First-principles data

Task: estimate the HSE06 result for a substitutional scandium impurity in diamond (C) (charge 0, spin 1/2, about Cs symmetry, nucleus: C with 4 C at 1.51 to 1.55 Å, 2.2 Å from the atom with the most spin, mean of 2 alike).
Answer: smallest-magnitude principal component of the carbon-13 HFC tensor 9.83 MHz, ¹³C hyperfine principal value A2 (intermediate in magnitude) 10.0 MHz, principal ¹³C hyperfine coupling constant of largest magnitude 16.6 MHz and core-polarization contribution to the ¹³C isotropic hyperfine coupling constant -1.70 MHz